Computed values

| formula | case | method | remark | result |
|---|---|---|---|---|
| non-crystalline In–Ga–Zn oxide with [In]:[Ga]:[Zn] = 10:1:1 | O atom (bonded to 3 In at 2.07 to 2.11 Å), defect-free, melt-quenched sample 6 | DFT (r2SCAN) | such values missed their lab check; a learned potential made the glass | ¹⁷O QCC (C_Q) 3.20 MHz; EFG asymmetry parameter η 0.28 |
| amorphous In-Ga-Zn oxide (In:Ga:Zn = 2:1:3) | O atom (bonded to 1 In, 1 Ga and 2 Zn; to 2 In, 1 Ga and 2 Zn without the defect; 2.93 Å from the defect) at an O vacancy (charge 0; the missing O was bonded to 2 In and 1 Zn; nearest metals Zn at 1.3 Å, In at 2.1 Å, In at 2.2 Å, Ga at 2.9 Å and Ga at 3.0 Å) | HSE06 on r2SCAN geometries | such values missed their lab check; a learned potential made the glass | ¹⁷O QCC (C_Q) 4.72 MHz |
| non-crystalline In-Zn oxide of metal composition In:Zn = 5:1 | O atom (bonded to 3 In and 1 Zn at 2.03 to 2.24 Å), defect-free, melt-quenched sample 7 | HSE06 on r2SCAN geometries | such values missed their lab check; a learned potential made the glass | ¹⁷O QCC (C_Q) 2.97 MHz |
| amorphous In-Ga-Zn oxide (In:Ga:Zn = 2:3:1) | O atom (neighbours Ga at 1.86 Å (which has 4 O), Ga at 1.91 Å (4 O), In at 2.11 Å (5 O); 3.36 Å from the defect) at an O vacancy holding one H (charge +1; as H on metal; the missing O was bonded to 1 In and 2 Ga; nearest metals Ga at 1.8 Å, In at 1.9 Å, Ga at 2.8 Å, Ga at 3.3 Å and Ga at 3.4 Å) | LAK on r2SCAN geometries | such values missed their lab check; a learned potential made the glass | ¹⁷O QCC (C_Q) 4.95 MHz; EFG asymmetry parameter η 0.22 |
| non-crystalline In–Ga–Zn oxide with [In]:[Ga]:[Zn] = 1:4:1 | O atom (bonded to 1 In and 3 Ga; 3.05 Å from the defect) at interstitial H (charge -1; as a hydroxyl; nearest metals Ga at 2.4 Å, Ga at 2.6 Å, Zn at 2.7 Å, Ga at 2.8 Å and In at 3.0 Å) | DFT (r2SCAN) | such values missed their lab check; a learned potential made the glass; it may ionize in a larger cell; metals trap two of the electrons, and in HSE06 such forms are almost never as stable as charge +1 | ¹⁷O QCC (C_Q) 2.98 MHz; EFG asymmetry parameter η 0.55 |
| non-crystalline In–Ga–Zn oxide with [In]:[Ga]:[Zn] = 3:2:1 | O atom (bonded to 1 Ga and 2 Zn; 2.64 Å from the defect) at an O vacancy holding one H (charge -1; as H on metal; the missing O was bonded to 2 In, 1 Ga and 1 Zn; nearest metals Ga at 1.6 Å, In at 2.1 Å, In at 2.2 Å, Zn at 2.9 Å and Zn at 3.0 Å) | DFT (r2SCAN) | such values missed their lab check; a learned potential made the glass; it may ionize in a larger cell; metals trap two of the electrons, and in HSE06 such forms are almost never as stable as charge +1 | ¹⁷O QCC (C_Q) 5.35 MHz; EFG asymmetry parameter η 0.41 |
| non-crystalline In–Ga–Zn oxide with [In]:[Ga]:[Zn] = 1:2:1 | O atom (bonded to 2 In and 2 Zn; 3.45 Å from the defect) at interstitial H (charge -1; as H on metal; nearest metals In at 1.7 Å, Ga at 2.5 Å, Ga at 3.1 Å, Ga at 3.1 Å and In at 3.2 Å) | DFT (r2SCAN) | such values missed their lab check; a learned potential made the glass; usually not the lowest form at this charge; the sign means little, as η is near 1 | ¹⁷O QCC (C_Q) 1.97 MHz; EFG asymmetry parameter η 0.96 |
| amorphous Ga-Zn oxide (Ga:Zn = 1:1) | O atom (neighbours Ga at 1.83 Å (which has 4 O), Ga at 1.84 Å (4 O), Zn at 2.08 Å (4 O); 2.72 Å from the defect) at interstitial H (charge -1; as H on metal; nearest metals Zn at 1.7 Å, Zn at 1.8 Å, Ga at 3.0 Å, Ga at 3.1 Å and Ga at 3.1 Å) | HSE06 on r2SCAN geometries | such values missed their lab check; a learned potential made the glass; usually not the lowest form at this charge | ¹⁷O QCC (C_Q) 5.18 MHz; EFG asymmetry parameter η 0.61 |
| amorphous In-Zn oxide (In:Zn = 1:3) | O atom (bonded to 4 Zn; 3.56 Å from the defect) at interstitial H (charge +1; as a hydroxyl; nearest metals Zn at 2.3 Å, Zn at 2.4 Å, Zn at 2.5 Å, Zn at 2.8 Å and In at 3.3 Å) | HSE06 on r2SCAN geometries | such values missed their lab check; a learned potential made the glass; includes a lasting rearrangement of the glass | ¹⁷O QCC (C_Q) 1.76 MHz |
| amorphous Ga2O3 | O atom (bonded to 3 Ga; 2.73 Å from the defect) at an O vacancy (charge 0; the missing O was bonded to 3 Ga; nearest metals Ga at 1.4 Å, Ga at 1.5 Å, Ga at 2.3 Å, Ga at 3.3 Å and Ga at 3.3 Å) | HSE06 on r2SCAN geometries | such values missed their lab check; a learned potential made the glass | ¹⁷O QCC (C_Q) 6.54 MHz |
| amorphous In-Ga oxide (In:Ga = 2:1) | O atom (bonded to 2 In and 1 Ga at 1.82 to 2.17 Å), defect-free, quenched sample 8 | HSE06 on r2SCAN geometries | such values missed their lab check; a learned potential made the glass | ¹⁷O QCC (C_Q) 3.50 MHz |
| non-crystalline In–Ga–Zn oxide with [In]:[Ga]:[Zn] = 1:1:2 | O atom (bonded to 2 In and 1 Ga; 2.85 Å from the defect) at an O vacancy with one H 3.4 Å away (charge -1; as H on metal; the missing O was bonded to 1 Ga and 3 Zn; the metals nearest to the vacant site are Zn at 1.5 Å, Ga at 1.6 Å, Zn at 2.8 Å, Zn at 3.3 Å and Zn at 3.4 Å) | DFT (r2SCAN) | such values missed their lab check; a learned potential made the glass; metals trap two of the electrons, and in HSE06 such forms are almost never as stable as charge +1 | ¹⁷O QCC (C_Q) 4.90 MHz; EFG asymmetry parameter η 0.15 |